Simulation summary

Rb3Sm2YO6 in C2/m; DFT (r2SCAN); electric field gradient Vzz at Y: 7.80 ×10²¹ V/m²; η of the EFG at Y: 0.00
tetragonal CuHf5Rh4 in P4/mmm; DFT (r2SCAN); Re εr at 633 nm wavelength: -7.0; absorptive part ε2 of the complex permittivity for 633 nm light: 9.9
tetragonal Au7SbSr2 in P-4m2; DFT (r2SCAN); Sb NQCC (absolute value): 212 MHz; position of the highest-frequency peak in the antimony NQR spectrum: 63.7 MHz
tetragonal CaY4 in I4/m; DFT (r2SCAN); elastic stiffness C16: -11.2 GPa
tetragonal GaLa2Rh3Si4 in P-4m2; DFT (r2SCAN); bandwidth of hyperbolic dispersion: 0.00 eV; mean interband ε″ (800–2500 nm): 33
cubic Al2Er3Ni6 in Im-3m; DFT (r2SCAN); Er 5d PDOS at EF (states/eV/Er atom): 0.58; Ni 3d PDOS at EF (states/eV/Ni atom): 0.33; Al 3p PDOS at EF (states/eV/Al atom): 0.49
orthorhombic AgCa3 in Pnma; DFT (r2SCAN); electric field gradient Vzz at Ag: 4.23 ×10²¹ V/m²; η of the EFG at Ag: 0.57
Ni4Rh2Pt3 in C2/m; DFT (r2SCAN); N(EF) with SOC: 1.02 per eV per atom; binding energy per atom relative to free atoms (SOC included): 4.94 eV atom⁻¹